Computed values

According to a mean-field microkinetic model on rev-vdW-DF2 (worse than guessing on published processes), thermal ALD of CoSi2 on Si-terminated CoSi2(111) from Co(iPr-amd)2, then SiH3CH3 (doses: 10 Pa for 2 s then 100 Pa for 10 s, with 5 s purges, iPr-amd: N,N'-diisopropylacetamidinate) (remark: this model missed its lab check; growth from the precursor alone may be false; the precursor already loosens a ligand as it lands; the model has no sink for the precursor's carbon, so any that stays limits growth; saturation is unsure, as dense layers rebuild the surface; no growth of CoSi2, with solid C favoured; that may be false, as this functional puts deposition too far uphill) has a net growth per cycle (GPC) of Co at 200 °C of 0.00 atoms/nm² and a net growth per cycle (GPC) of Si at 200 °C of 0.048 atoms/nm².